First-principles data

r2SCAN on r2SCAN+rVV10 geometries run on bare (001) surface of monoclinic HfO2, C atom (bonded to 3 H and C; 1.9 Å above the adsorbate-free surface's top heavy atom) of intact adsorbed AlEt3, surface coverage 0.95 nm⁻² (remark: the surface is metastable, as it has a lower form; at best metastable, as a reacted form is lower) finished: Q_Bader of C (ground state) = 0.07 e, Q_Bader of C (final state, incl. core-hole charge) = -1.04 e, screening electrons gained by the adsorbate with the core hole (Bader count, which overstates charge transfer) = 0.13
binary-encounter-Bethe (BEB) theory on G0W0 levels//ωB97X-D3(BJ) run on gaseous W(SiMe3)F5, name: pentafluoro(trimethylsilyl)tungsten (remark: not checked against measurements) finished: Maxwellian-averaged ionization rate coefficient at an electron temperature of 2 eV = 2.5e-16 m³/s, Maxwellian-averaged ionization rate coefficient at an electron temperature of 3 eV = 2.5e-15 m³/s, Maxwellian-averaged ionization rate coefficient at an electron temperature of 5 eV = 2e-14 m³/s, Maxwellian-averaged ionization rate coefficient at an electron temperature of 10 eV = 1.3e-13 m³/s